Simulation summary

When Cd_Nb in α-NbPd₃ (with 20% cadmium) is calculated with HLE17, the density of states within about 0.4 eV of the Fermi energy is 0.600 states/eV per atom.
When tetragonal TaV₄Mo₅ in P4/mmm, No. 123 is calculated with PBEsol, the calculated E_gap is 0.00 eV.